formula; space group; theory; remark; heat of formation [eV per atom]; lab value
Pb8SSe7; Pmmm; revPBE; doubtful: it includes the strain energy of another functional's geometry; -0.52; -
orthorhombic AuBiCl4; Cmmm; rev-vdW-DF2; -; -0.70; -
trigonal PbTiNAs; P3m1; LDA; -; -0.61; -
tetragonal zirconium titanate (ZrTiO4); P-4m2; PBEsol; -; -3.24; ZrTiO4 (Pbcn): formation enthalpy = -2024.1 kJ/mol, or -3.4964 eV/atom (298 K)